Relaxed structures from a DFT study of P at the Σ9 (114)[1-10] symmetric tilt grain boundary in fcc Cu

They can include metastable forms and reference structures, such as a clean host or a free molecule. Learned potentials proposed many of the starting structures, and made any amorphous part.

A slab (216 Cu and 1 P atoms), relaxed in r2SCAN with the first 32 atoms held:
217
Lattice="10.1135 0 0 5.0567 10.727 0 0 0 35.8" pbc="T T F"
Cu 0.633 1.252 16.306
Cu 3.161 1.252 16.306
Cu 5.69 1.252 16.306
Cu 8.218 1.252 16.306
Cu 4.426 5.955 16.878
Cu 6.954 5.955 16.878
Cu 9.482 5.955 16.878
Cu 12.01 5.955 16.878
Cu 6.954 10.02 17.302
Cu 9.482 10.02 17.302
Cu 12.01 10.02 17.302
Cu 14.539 10.02 17.302
Cu 1.897 2.639 17.849
Cu 4.426 2.639 17.849
Cu 6.954 2.639 17.849
Cu 9.482 2.639 17.849
Cu 5.69 8.003 17.95
Cu 8.218 8.003 17.95
Cu 10.746 8.003 17.95
Cu 13.274 8.003 17.95
Cu 3.161 4.656 18.496
Cu 5.69 4.656 18.496
Cu 8.218 4.656 18.496
Cu 10.746 4.656 18.496
Cu 0.633 0.592 18.92
Cu 3.161 0.592 18.92
Cu 5.69 0.592 18.92
Cu 8.218 0.592 18.92
Cu 4.426 6.616 19.492
Cu 6.954 6.616 19.492
Cu 9.482 6.616 19.492
Cu 12.01 6.616 19.492
Cu 5.684 8.303 6.487
Cu 8.209 8.304 6.487
Cu 10.741 8.268 6.481
Cu 13.265 8.268 6.481
Cu 4.427 6.108 6.929
Cu 6.948 6.126 6.932
Cu 9.469 6.108 6.929
Cu 12.004 6.107 6.928
P 1.888 2.222 6.991
Cu 6.946 10.429 7.391
Cu 9.501 10.268 7.467
Cu 12.002 10.282 7.468
Cu 14.504 10.267 7.467
Cu 3.17 3.991 7.788
Cu 10.719 3.99 7.787
Cu 5.691 4.068 7.901
Cu 8.198 4.068 7.901
Cu 4.416 8.002 8.525
Cu 9.475 8.002 8.525
Cu 12.002 7.999 8.526
Cu 6.946 8.056 8.513
Cu 3.251 1.488 8.623
Cu 5.716 1.509 8.602
Cu 8.175 1.508 8.602
Cu 10.639 1.486 8.622
Cu 4.387 5.645 9.298
Cu 9.499 5.644 9.299
Cu 11.999 5.635 9.302
Cu 6.943 5.686 9.316
Cu 5.684 9.884 9.585
Cu 8.211 9.885 9.584
Cu 10.738 9.894 9.589
Cu 13.27 9.893 9.589
Cu 1.889 3.259 9.96
Cu 4.429 3.277 9.956
Cu 6.946 3.277 9.951
Cu 9.463 3.275 9.957
Cu 5.677 7.429 10.563
Cu 8.216 7.429 10.563
Cu 10.74 7.43 10.57
Cu 13.266 7.43 10.57
Cu 1.893 0.946 10.779
Cu 4.426 0.958 10.782
Cu 6.951 0.964 10.796
Cu 9.473 0.956 10.785
Cu 3.152 5.003 11.381
Cu 5.684 5.013 11.384
Cu 8.212 5.012 11.386
Cu 10.742 5.003 11.381
Cu 4.422 9.283 11.664
Cu 6.95 9.277 11.661
Cu 9.479 9.283 11.665
Cu 12.008 9.29 11.656
Cu 3.158 2.696 12.139
Cu 5.689 2.704 12.147
Cu 8.216 2.703 12.149
Cu 10.745 2.696 12.139
Cu 4.421 6.778 12.619
Cu 6.951 6.783 12.62
Cu 9.481 6.777 12.622
Cu 12.008 6.778 12.623
Cu 0.634 0.362 12.878
Cu 3.16 0.361 12.877
Cu 5.689 0.364 12.882
Cu 8.219 0.364 12.882
Cu 4.423 4.418 13.559
Cu 6.954 4.42 13.561
Cu 9.483 4.418 13.56
Cu 12.01 4.416 13.562
Cu 5.689 8.617 13.691
Cu 8.22 8.616 13.69
Cu 10.749 8.62 13.689
Cu 13.272 8.62 13.69
Cu 1.898 2.12 14.314
Cu 4.424 2.12 14.31
Cu 6.954 2.122 14.317
Cu 9.485 2.119 14.31
Cu 3.162 6.21 14.729
Cu 5.69 6.212 14.727
Cu 8.218 6.212 14.727
Cu 10.747 6.21 14.728
Cu 6.955 10.399 14.882
Cu 9.482 10.401 14.883
Cu 12.012 10.4 14.886
Cu 14.541 10.4 14.884
Cu 4.426 8.117 15.766
Cu 6.955 8.117 15.769
Cu 9.485 8.117 15.766
Cu 12.013 8.116 15.767
Cu 3.161 3.865 15.871
Cu 5.688 3.865 15.868
Cu 8.218 3.864 15.868
Cu 10.746 3.863 15.869
Cu 4.423 9.227 19.926
Cu 6.952 9.227 19.928
Cu 9.48 9.227 19.928
Cu 12.009 9.227 19.93
Cu 3.16 2.755 20.033
Cu 5.689 2.755 20.033
Cu 8.217 2.755 20.032
Cu 10.745 2.755 20.032
Cu 3.163 5.039 20.916
Cu 5.692 5.039 20.916
Cu 8.22 5.039 20.916
Cu 10.749 5.039 20.916
Cu 1.897 0.847 21.068
Cu 4.425 0.848 21.068
Cu 6.953 0.847 21.067
Cu 9.482 0.848 21.069
Cu 5.692 7.483 21.485
Cu 8.22 7.483 21.485
Cu 10.748 7.483 21.485
Cu 13.277 7.483 21.485
Cu 1.897 3.259 22.111
Cu 4.426 3.259 22.111
Cu 6.954 3.26 22.11
Cu 9.482 3.259 22.111
Cu 5.688 9.78 22.231
Cu 8.217 9.78 22.231
Cu 10.745 9.78 22.233
Cu 13.274 9.78 22.233
Cu 4.426 5.731 22.924
Cu 6.954 5.732 22.923
Cu 9.482 5.731 22.924
Cu 12.011 5.731 22.923
Cu 3.158 1.416 23.169
Cu 5.687 1.416 23.169
Cu 8.214 1.416 23.168
Cu 10.743 1.416 23.169
Cu 4.424 8.063 23.656
Cu 6.952 8.064 23.655
Cu 9.48 8.063 23.657
Cu 12.009 8.063 23.656
Cu 3.158 3.93 24.139
Cu 5.686 3.93 24.138
Cu 8.214 3.93 24.138
Cu 10.742 3.93 24.139
Cu 6.946 10.368 24.401
Cu 9.474 10.368 24.401
Cu 12.003 10.368 24.401
Cu 14.531 10.368 24.402
Cu 3.157 6.327 25.025
Cu 5.685 6.327 25.025
Cu 8.213 6.327 25.025
Cu 10.742 6.327 25.025
Cu 1.889 2.073 25.216
Cu 4.418 2.073 25.215
Cu 6.946 2.073 25.216
Cu 9.474 2.073 25.215
Cu 5.681 8.627 25.855
Cu 8.208 8.627 25.855
Cu 10.737 8.627 25.855
Cu 13.266 8.627 25.855
Cu 4.418 4.533 26.211
Cu 6.946 4.532 26.211
Cu 9.475 4.533 26.211
Cu 12.003 4.533 26.211
Cu 0.623 0.299 26.464
Cu 3.151 0.299 26.464
Cu 5.679 0.3 26.464
Cu 8.207 0.299 26.464
Cu 4.416 6.878 27.221
Cu 6.944 6.877 27.222
Cu 9.473 6.878 27.221
Cu 12.001 6.878 27.221
Cu 3.153 2.645 27.26
Cu 5.68 2.645 27.261
Cu 8.209 2.645 27.261
Cu 10.736 2.645 27.261
Cu 6.944 9.423 27.897
Cu 9.473 9.422 27.897
Cu 12.001 9.423 27.898
Cu 14.529 9.423 27.897
Cu 3.152 4.93 28.326
Cu 5.681 4.93 28.326
Cu 8.209 4.93 28.326
Cu 10.737 4.93 28.326
Cu 0.624 0.74 28.852
Cu 3.153 0.741 28.852
Cu 5.681 0.74 28.852
Cu 8.209 0.74 28.852
Cu 1.888 2.914 29.301
Cu 4.417 2.913 29.302
Cu 6.945 2.914 29.302
Cu 9.473 2.913 29.302

A slab (215 Cu and 1 P atoms), relaxed in r2SCAN with the first 32 atoms held:
216
Lattice="10.1135 0 0 5.0567 10.727 0 0 0 35.8" pbc="T T F"
Cu 0.633 1.252 16.306
Cu 3.161 1.252 16.306
Cu 5.69 1.252 16.306
Cu 8.218 1.252 16.306
Cu 4.426 5.955 16.878
Cu 6.954 5.955 16.878
Cu 9.482 5.955 16.878
Cu 12.01 5.955 16.878
Cu 6.954 10.02 17.302
Cu 9.482 10.02 17.302
Cu 12.01 10.02 17.302
Cu 14.539 10.02 17.302
Cu 1.897 2.639 17.849
Cu 4.426 2.639 17.849
Cu 6.954 2.639 17.849
Cu 9.482 2.639 17.849
Cu 5.69 8.003 17.95
Cu 8.218 8.003 17.95
Cu 10.746 8.003 17.95
Cu 13.274 8.003 17.95
Cu 3.161 4.656 18.496
Cu 5.69 4.656 18.496
Cu 8.218 4.656 18.496
Cu 10.746 4.656 18.496
Cu 0.633 0.592 18.92
Cu 3.161 0.592 18.92
Cu 5.69 0.592 18.92
Cu 8.218 0.592 18.92
Cu 4.426 6.616 19.492
Cu 6.954 6.616 19.492
Cu 9.482 6.616 19.492
Cu 12.01 6.616 19.492
Cu 5.682 8.287 6.491
Cu 8.26 8.29 6.479
P 10.738 8.3 6.538
Cu 13.217 8.289 6.479
Cu 4.417 6.12 6.938
Cu 6.951 6.119 6.938
Cu 9.49 6.117 6.963
Cu 11.991 6.117 6.964
Cu 6.95 10.294 7.468
Cu 9.492 10.295 7.467
Cu 11.986 10.296 7.466
Cu 14.527 10.295 7.468
Cu 3.146 4.083 7.893
Cu 5.681 4.075 7.899
Cu 8.217 4.083 7.894
Cu 10.738 4.06 7.904
Cu 4.396 8.017 8.517
Cu 6.967 8.017 8.517
Cu 3.161 1.511 8.567
Cu 5.681 1.528 8.578
Cu 8.202 1.511 8.568
Cu 10.738 1.508 8.584
Cu 9.499 8.016 8.574
Cu 11.976 8.017 8.573
Cu 4.412 5.677 9.326
Cu 6.948 5.677 9.326
Cu 9.476 5.656 9.352
Cu 11.998 5.657 9.353
Cu 5.683 9.892 9.584
Cu 8.209 9.906 9.583
Cu 10.739 9.922 9.609
Cu 13.27 9.907 9.583
Cu 1.893 3.256 9.941
Cu 4.414 3.277 9.938
Cu 6.949 3.276 9.938
Cu 9.47 3.255 9.941
Cu 5.682 7.45 10.563
Cu 8.211 7.441 10.585
Cu 10.739 7.425 10.625
Cu 13.267 7.442 10.584
Cu 1.889 0.963 10.777
Cu 4.417 0.976 10.773
Cu 6.953 0.975 10.773
Cu 9.481 0.963 10.777
Cu 3.16 5.007 11.4
Cu 5.684 5.016 11.387
Cu 8.207 5.007 11.4
Cu 10.739 4.994 11.407
Cu 4.421 9.296 11.657
Cu 6.95 9.295 11.657
Cu 9.477 9.295 11.655
Cu 12.008 9.296 11.655
Cu 3.159 2.701 12.142
Cu 5.688 2.707 12.134
Cu 8.218 2.701 12.14
Cu 10.745 2.698 12.147
Cu 4.426 6.785 12.627
Cu 6.946 6.785 12.628
Cu 9.474 6.772 12.645
Cu 12.013 6.771 12.644
Cu 0.633 0.366 12.878
Cu 3.162 0.369 12.873
Cu 5.689 0.371 12.872
Cu 8.216 0.369 12.873
Cu 4.429 4.418 13.562
Cu 6.949 4.418 13.562
Cu 9.478 4.413 13.57
Cu 12.013 4.413 13.57
Cu 5.689 8.627 13.683
Cu 8.22 8.625 13.684
Cu 10.747 8.622 13.686
Cu 13.272 8.623 13.684
Cu 1.899 2.117 14.313
Cu 4.428 2.121 14.312
Cu 6.955 2.122 14.313
Cu 9.484 2.118 14.314
Cu 3.166 6.209 14.733
Cu 5.689 6.212 14.731
Cu 8.214 6.21 14.733
Cu 10.747 6.207 14.733
Cu 6.958 10.402 14.882
Cu 9.485 10.403 14.88
Cu 12.011 10.404 14.88
Cu 14.539 10.402 14.882
Cu 4.425 8.119 15.763
Cu 6.954 8.12 15.762
Cu 9.481 8.118 15.765
Cu 12.01 8.118 15.766
Cu 3.161 3.864 15.872
Cu 5.688 3.864 15.872
Cu 8.217 3.863 15.869
Cu 10.746 3.86 15.869
Cu 4.425 9.227 19.93
Cu 6.952 9.226 19.929
Cu 9.481 9.227 19.927
Cu 12.01 9.228 19.928
Cu 3.161 2.755 20.033
Cu 5.69 2.755 20.032
Cu 8.219 2.755 20.033
Cu 10.747 2.755 20.033
Cu 3.163 5.039 20.916
Cu 5.692 5.039 20.915
Cu 8.22 5.039 20.916
Cu 10.749 5.039 20.915
Cu 1.897 0.847 21.068
Cu 4.426 0.847 21.067
Cu 6.955 0.848 21.068
Cu 9.483 0.847 21.068
Cu 5.692 7.484 21.485
Cu 8.22 7.484 21.485
Cu 10.748 7.484 21.483
Cu 13.276 7.483 21.484
Cu 1.898 3.259 22.111
Cu 4.426 3.26 22.11
Cu 6.954 3.26 22.11
Cu 9.483 3.259 22.111
Cu 5.69 9.78 22.234
Cu 8.218 9.78 22.232
Cu 10.746 9.78 22.231
Cu 13.275 9.78 22.232
Cu 4.426 5.732 22.922
Cu 6.954 5.732 22.922
Cu 9.483 5.731 22.922
Cu 12.011 5.731 22.923
Cu 3.159 1.416 23.167
Cu 5.687 1.417 23.167
Cu 8.215 1.417 23.168
Cu 10.744 1.416 23.168
Cu 4.424 8.063 23.654
Cu 6.953 8.064 23.654
Cu 9.482 8.064 23.654
Cu 12.009 8.064 23.654
Cu 3.158 3.93 24.138
Cu 5.686 3.93 24.137
Cu 8.214 3.93 24.137
Cu 10.743 3.93 24.138
Cu 6.948 10.369 24.401
Cu 9.476 10.369 24.4
Cu 12.004 10.369 24.4
Cu 14.532 10.369 24.4
Cu 3.158 6.327 25.023
Cu 5.686 6.327 25.024
Cu 8.214 6.327 25.023
Cu 10.742 6.327 25.024
Cu 1.89 2.074 25.214
Cu 4.418 2.074 25.214
Cu 6.946 2.074 25.214
Cu 9.475 2.074 25.214
Cu 5.681 8.628 25.851
Cu 8.21 8.627 25.852
Cu 10.738 8.627 25.853
Cu 13.266 8.627 25.852
Cu 4.419 4.533 26.209
Cu 6.947 4.533 26.209
Cu 9.475 4.533 26.209
Cu 12.004 4.533 26.209
Cu 0.623 0.3 26.462
Cu 3.152 0.3 26.462
Cu 5.68 0.3 26.462
Cu 8.208 0.3 26.462
Cu 4.417 6.879 27.219
Cu 6.945 6.879 27.219
Cu 9.473 6.878 27.218
Cu 12.002 6.878 27.218
Cu 3.153 2.646 27.258
Cu 5.681 2.645 27.259
Cu 8.21 2.646 27.259
Cu 10.738 2.646 27.259
Cu 6.945 9.423 27.894
Cu 9.473 9.423 27.895
Cu 12.002 9.424 27.895
Cu 14.53 9.424 27.894
Cu 3.153 4.931 28.323
Cu 5.682 4.931 28.323
Cu 8.21 4.931 28.323
Cu 10.738 4.931 28.323
Cu 0.625 0.741 28.85
Cu 3.154 0.741 28.849
Cu 5.683 0.741 28.849
Cu 8.211 0.741 28.849
Cu 1.889 2.914 29.298
Cu 4.418 2.914 29.299
Cu 6.946 2.914 29.299
Cu 9.474 2.914 29.299

A slab (216 Cu and 1 P atoms), relaxed in r2SCAN with the first 32 atoms held:
217
Lattice="10.1135 0 0 5.0567 10.727 0 0 0 35.8" pbc="T T F"
Cu 0.633 1.252 16.306
Cu 3.161 1.252 16.306
Cu 5.69 1.252 16.306
Cu 8.218 1.252 16.306
Cu 4.426 5.955 16.878
Cu 6.954 5.955 16.878
Cu 9.482 5.955 16.878
Cu 12.01 5.955 16.878
Cu 6.954 10.02 17.302
Cu 9.482 10.02 17.302
Cu 12.01 10.02 17.302
Cu 14.539 10.02 17.302
Cu 1.897 2.639 17.849
Cu 4.426 2.639 17.849
Cu 6.954 2.639 17.849
Cu 9.482 2.639 17.849
Cu 5.69 8.003 17.95
Cu 8.218 8.003 17.95
Cu 10.746 8.003 17.95
Cu 13.274 8.003 17.95
Cu 3.161 4.656 18.496
Cu 5.69 4.656 18.496
Cu 8.218 4.656 18.496
Cu 10.746 4.656 18.496
Cu 0.633 0.592 18.92
Cu 3.161 0.592 18.92
Cu 5.69 0.592 18.92
Cu 8.218 0.592 18.92
Cu 4.426 6.616 19.492
Cu 6.954 6.616 19.492
Cu 9.482 6.616 19.492
Cu 12.01 6.616 19.492
P 9.475 7.077 5.506
Cu 5.666 8.636 6.432
Cu 13.284 8.635 6.433
Cu 8.162 8.663 6.358
Cu 10.788 8.662 6.359
Cu 8.168 6.19 7.114
Cu 10.781 6.189 7.114
Cu 3.172 6.261 7.199
Cu 5.663 6.261 7.199
Cu 6.944 10.444 7.521
Cu 9.476 10.44 7.511
Cu 12.007 10.444 7.522
Cu 14.532 10.451 7.52
Cu 3.15 3.909 7.971
Cu 5.684 3.909 7.97
Cu 8.205 3.876 7.988
Cu 10.741 3.876 7.988
Cu 4.418 8.026 8.43
Cu 6.957 8.024 8.412
Cu 9.475 8.018 8.415
Cu 11.992 8.023 8.412
Cu 3.154 1.524 8.666
Cu 5.684 1.524 8.665
Cu 8.216 1.519 8.686
Cu 10.735 1.519 8.685
Cu 6.956 5.639 9.232
Cu 9.474 5.637 9.228
Cu 11.992 5.639 9.232
Cu 4.417 5.635 9.258
Cu 5.682 9.857 9.597
Cu 8.212 9.859 9.582
Cu 10.739 9.859 9.583
Cu 13.269 9.857 9.597
Cu 1.895 3.255 10.029
Cu 4.419 3.258 10.02
Cu 6.942 3.255 10.03
Cu 9.475 3.264 10.038
Cu 5.687 7.426 10.506
Cu 8.213 7.425 10.499
Cu 10.738 7.424 10.5
Cu 13.263 7.426 10.506
Cu 1.895 0.928 10.812
Cu 4.422 0.929 10.809
Cu 6.948 0.928 10.812
Cu 9.477 0.927 10.816
Cu 3.155 5.021 11.367
Cu 5.686 5.021 11.367
Cu 8.211 5.025 11.365
Cu 10.743 5.025 11.365
Cu 4.422 9.255 11.666
Cu 6.954 9.258 11.661
Cu 9.479 9.256 11.653
Cu 12.004 9.258 11.661
Cu 3.162 2.696 12.171
Cu 5.686 2.696 12.172
Cu 8.217 2.696 12.171
Cu 10.745 2.695 12.171
Cu 4.423 6.789 12.592
Cu 6.953 6.792 12.594
Cu 9.48 6.79 12.591
Cu 12.008 6.792 12.594
Cu 0.633 0.348 12.892
Cu 3.162 0.347 12.889
Cu 5.688 0.347 12.889
Cu 8.218 0.348 12.893
Cu 4.426 4.427 13.555
Cu 6.955 4.427 13.553
Cu 9.482 4.428 13.551
Cu 12.011 4.428 13.552
Cu 5.69 8.615 13.696
Cu 8.221 8.614 13.693
Cu 10.745 8.614 13.695
Cu 13.274 8.614 13.697
Cu 1.899 2.121 14.318
Cu 4.427 2.122 14.322
Cu 6.955 2.121 14.319
Cu 9.483 2.125 14.325
Cu 3.162 6.218 14.716
Cu 5.691 6.219 14.715
Cu 8.22 6.219 14.717
Cu 10.747 6.217 14.717
Cu 6.957 10.396 14.889
Cu 9.484 10.398 14.891
Cu 12.012 10.396 14.89
Cu 14.541 10.398 14.892
Cu 4.426 8.115 15.771
Cu 6.955 8.115 15.77
Cu 9.483 8.116 15.772
Cu 12.009 8.115 15.771
Cu 3.16 3.869 15.867
Cu 5.688 3.869 15.865
Cu 8.217 3.869 15.866
Cu 10.747 3.869 15.866
Cu 4.424 9.227 19.928
Cu 6.953 9.227 19.927
Cu 9.482 9.227 19.927
Cu 12.01 9.227 19.928
Cu 3.161 2.755 20.033
Cu 5.689 2.755 20.033
Cu 8.218 2.755 20.032
Cu 10.746 2.755 20.032
Cu 3.162 5.039 20.915
Cu 5.692 5.039 20.916
Cu 8.219 5.039 20.916
Cu 10.748 5.039 20.915
Cu 1.897 0.847 21.067
Cu 4.425 0.848 21.067
Cu 6.954 0.847 21.067
Cu 9.482 0.848 21.068
Cu 5.691 7.484 21.485
Cu 8.22 7.483 21.484
Cu 10.748 7.483 21.484
Cu 13.276 7.484 21.484
Cu 1.896 3.26 22.11
Cu 4.425 3.26 22.11
Cu 6.954 3.259 22.11
Cu 9.482 3.26 22.11
Cu 5.689 9.78 22.231
Cu 8.217 9.78 22.231
Cu 10.745 9.78 22.231
Cu 13.274 9.78 22.232
Cu 4.425 5.732 22.921
Cu 6.954 5.732 22.923
Cu 9.482 5.731 22.922
Cu 12.01 5.732 22.922
Cu 3.158 1.416 23.167
Cu 5.687 1.416 23.166
Cu 8.215 1.417 23.167
Cu 10.744 1.416 23.167
Cu 4.423 8.064 23.655
Cu 6.952 8.064 23.654
Cu 9.48 8.064 23.654
Cu 12.008 8.064 23.654
Cu 3.157 3.931 24.137
Cu 5.686 3.931 24.136
Cu 8.214 3.931 24.138
Cu 10.743 3.931 24.138
Cu 6.946 10.369 24.4
Cu 9.475 10.369 24.399
Cu 12.003 10.369 24.399
Cu 14.531 10.369 24.399
Cu 3.157 6.328 25.023
Cu 5.684 6.328 25.022
Cu 8.213 6.328 25.023
Cu 10.741 6.328 25.023
Cu 1.889 2.074 25.213
Cu 4.417 2.074 25.213
Cu 6.945 2.074 25.213
Cu 9.474 2.074 25.213
Cu 5.68 8.628 25.852
Cu 8.209 8.628 25.852
Cu 10.737 8.628 25.852
Cu 13.265 8.628 25.852
Cu 4.418 4.534 26.208
Cu 6.946 4.534 26.208
Cu 9.475 4.534 26.209
Cu 12.003 4.534 26.209
Cu 0.622 0.301 26.461
Cu 3.151 0.301 26.461
Cu 5.679 0.301 26.46
Cu 8.208 0.301 26.461
Cu 4.416 6.879 27.218
Cu 6.944 6.879 27.217
Cu 9.472 6.879 27.218
Cu 12.001 6.879 27.218
Cu 3.152 2.647 27.257
Cu 5.681 2.647 27.257
Cu 8.209 2.647 27.257
Cu 10.738 2.647 27.257
Cu 6.944 9.425 27.894
Cu 9.473 9.425 27.894
Cu 12.001 9.425 27.893
Cu 14.529 9.425 27.893
Cu 3.153 4.932 28.322
Cu 5.681 4.931 28.322
Cu 8.209 4.931 28.322
Cu 10.738 4.932 28.323
Cu 0.625 0.743 28.848
Cu 3.153 0.743 28.848
Cu 5.681 0.742 28.847
Cu 8.21 0.742 28.848
Cu 1.889 2.915 29.297
Cu 4.417 2.916 29.297
Cu 6.945 2.915 29.297
Cu 9.474 2.915 29.297

A slab (215 Cu and 1 P atoms), relaxed in r2SCAN with the first 32 atoms held:
216
Lattice="10.1135 0 0 5.0567 10.727 0 0 0 35.8" pbc="T T F"
Cu 0.633 1.252 16.306
Cu 3.161 1.252 16.306
Cu 5.69 1.252 16.306
Cu 8.218 1.252 16.306
Cu 4.426 5.955 16.878
Cu 6.954 5.955 16.878
Cu 9.482 5.955 16.878
Cu 12.01 5.955 16.878
Cu 6.954 10.02 17.302
Cu 9.482 10.02 17.302
Cu 12.01 10.02 17.302
Cu 14.539 10.02 17.302
Cu 1.897 2.639 17.849
Cu 4.426 2.639 17.849
Cu 6.954 2.639 17.849
Cu 9.482 2.639 17.849
Cu 5.69 8.003 17.95
Cu 8.218 8.003 17.95
Cu 10.746 8.003 17.95
Cu 13.274 8.003 17.95
Cu 3.161 4.656 18.496
Cu 5.69 4.656 18.496
Cu 8.218 4.656 18.496
Cu 10.746 4.656 18.496
Cu 0.633 0.592 18.92
Cu 3.161 0.592 18.92
Cu 5.69 0.592 18.92
Cu 8.218 0.592 18.92
Cu 4.426 6.616 19.492
Cu 6.954 6.616 19.492
Cu 9.482 6.616 19.492
Cu 12.01 6.616 19.492
Cu 5.681 8.277 6.501
Cu 8.21 8.278 6.501
Cu 10.738 8.278 6.501
Cu 13.266 8.278 6.501
Cu 6.946 6.105 6.95
Cu 9.475 6.105 6.95
Cu 4.418 6.105 6.95
Cu 12.002 6.105 6.95
Cu 6.945 10.294 7.476
Cu 9.474 10.294 7.476
Cu 12.002 10.294 7.476
Cu 14.53 10.294 7.476
Cu 3.152 4.06 7.904
Cu 5.681 4.061 7.905
Cu 8.209 4.06 7.905
Cu 10.737 4.06 7.904
Cu 4.417 8.009 8.541
Cu 6.945 8.009 8.541
Cu 9.474 8.009 8.541
Cu 12.002 8.009 8.541
Cu 3.152 1.515 8.579
Cu 5.681 1.515 8.579
Cu 8.209 1.515 8.58
Cu 10.737 1.515 8.58
Cu 4.415 5.663 9.338
Cu 6.944 5.664 9.337
Cu 9.472 5.663 9.337
Cu 12.001 5.663 9.338
Cu 5.682 9.896 9.59
Cu 8.211 9.896 9.589
Cu 10.739 9.897 9.59
Cu 13.268 9.896 9.59
Cu 1.888 3.264 9.946
Cu 4.417 3.264 9.947
Cu 6.945 3.264 9.947
Cu 9.474 3.264 9.946
Cu 5.681 7.437 10.585
Cu 8.21 7.437 10.585
Cu 10.739 7.436 10.586
Cu 13.266 7.437 10.585
Cu 1.893 0.963 10.775
Cu 4.421 0.964 10.774
Cu 6.949 0.964 10.774
Cu 9.478 0.964 10.775
Cu 3.154 5.005 11.399
Cu 5.683 5.005 11.399
Cu 8.211 5.005 11.399
Cu 10.739 5.005 11.399
Cu 4.422 9.293 11.661
Cu 6.95 9.293 11.661
Cu 9.479 9.293 11.661
Cu 12.007 9.293 11.662
Cu 3.159 2.699 12.144
Cu 5.688 2.7 12.145
Cu 8.217 2.7 12.144
Cu 10.745 2.7 12.144
Cu 4.422 6.779 12.631
Cu 6.951 6.779 12.631
Cu 9.479 6.779 12.632
Cu 12.008 6.779 12.632
Cu 0.633 0.367 12.876
Cu 3.162 0.368 12.876
Cu 5.69 0.368 12.876
Cu 8.218 0.368 12.876
Cu 4.425 4.416 13.567
Cu 6.953 4.416 13.567
Cu 9.481 4.416 13.567
Cu 12.01 4.416 13.567
Cu 5.69 8.622 13.688
Cu 8.218 8.623 13.688
Cu 10.746 8.622 13.689
Cu 13.275 8.623 13.689
Cu 1.899 2.119 14.315
Cu 4.427 2.12 14.315
Cu 6.956 2.12 14.314
Cu 9.484 2.119 14.314
Cu 3.162 6.21 14.731
Cu 5.69 6.211 14.73
Cu 8.218 6.211 14.732
Cu 10.746 6.21 14.732
Cu 6.956 10.402 14.882
Cu 9.485 10.402 14.883
Cu 12.013 10.402 14.882
Cu 14.541 10.402 14.882
Cu 4.425 8.118 15.766
Cu 6.953 8.118 15.766
Cu 9.481 8.118 15.766
Cu 12.009 8.118 15.766
Cu 3.16 3.864 15.871
Cu 5.687 3.863 15.87
Cu 8.215 3.863 15.87
Cu 10.745 3.863 15.87
Cu 4.426 9.227 19.926
Cu 6.955 9.226 19.926
Cu 9.482 9.224 19.926
Cu 12.011 9.224 19.927
Cu 3.16 2.756 20.033
Cu 5.69 2.756 20.036
Cu 8.22 2.756 20.035
Cu 10.747 2.756 20.032
Cu 3.161 5.04 20.916
Cu 5.692 5.039 20.919
Cu 8.222 5.039 20.918
Cu 10.749 5.039 20.915
Cu 1.895 0.847 21.068
Cu 4.424 0.845 21.061
Cu 6.954 0.845 21.061
Cu 9.485 0.848 21.068
Cu 5.691 7.486 21.485
Cu 8.22 7.482 21.487
Cu 10.748 7.477 21.49
Cu 13.276 7.482 21.486
Cu 1.896 3.259 22.114
Cu 4.423 3.259 22.113
Cu 6.956 3.26 22.114
Cu 9.484 3.259 22.115
Cu 5.688 9.78 22.233
Cu 8.215 9.78 22.23
Cu 10.745 9.774 22.223
Cu 13.275 9.779 22.229
Cu 4.423 5.737 22.922
Cu 6.956 5.737 22.922
Cu 9.484 5.728 22.928
Cu 12.008 5.728 22.928
Cu 3.158 1.409 23.16
Cu 5.687 1.413 23.152
Cu 8.215 1.41 23.158
Cu 10.744 1.413 23.169
Cu 4.423 8.069 23.658
Cu 6.952 8.068 23.658
Cu 9.477 8.061 23.657
Cu 12.012 8.061 23.658
Cu 3.159 3.938 24.14
Cu 5.686 3.942 24.134
Cu 8.212 3.937 24.14
Cu 10.743 3.927 24.147
Cu 6.941 10.371 24.413
Cu 9.478 10.366 24.39
Cu 12.002 10.366 24.389
Cu 14.538 10.372 24.412
Cu 3.155 6.329 25.028
Cu 5.685 6.337 25.019
Cu 8.215 6.331 25.029
Cu 10.742 6.324 25.031
Cu 1.899 2.076 25.199
Cu 4.423 2.078 25.195
Cu 6.941 2.077 25.196
Cu 9.466 2.075 25.199
Cu 10.737 8.623 25.848
Cu 5.681 8.63 25.861
Cu 8.204 8.633 25.863
Cu 13.272 8.632 25.863
Cu 4.422 4.55 26.21
Cu 9.477 4.527 26.218
Cu 12.002 4.527 26.217
Cu 6.945 4.55 26.211
Cu 8.186 0.302 26.45
Cu 0.623 0.313 26.494
Cu 3.175 0.303 26.45
Cu 5.68 0.299 26.451
Cu 3.176 2.649 27.24
Cu 5.682 2.65 27.247
Cu 8.188 2.649 27.239
Cu 4.415 6.887 27.227
Cu 6.948 6.887 27.23
Cu 9.474 6.877 27.222
Cu 12.002 6.876 27.22
Cu 10.739 2.613 27.255
Cu 6.947 9.415 27.91
Cu 9.474 9.427 27.891
Cu 11.999 9.426 27.89
Cu 14.526 9.414 27.909
Cu 3.146 4.917 28.334
Cu 5.681 4.933 28.323
Cu 8.217 4.916 28.335
Cu 10.739 4.922 28.328
P 0.628 0.714 28.838
Cu 5.682 0.742 28.834
Cu 3.081 0.726 28.869
Cu 8.284 0.727 28.867
Cu 1.894 2.907 29.286
Cu 4.418 2.905 29.291
Cu 6.946 2.904 29.291
Cu 9.469 2.909 29.286
